Simulation summary

AuCuMg8O10 in P4/m, no. 83; MACE-MPA-0 (machine-learned potential) (remark: doubtful: the cell and its end members may not have kept one structure); alloy formation enthalpy from the I4/m parent compounds Mg4CuO5 and Mg4AuO5: 11.04 meV atom⁻¹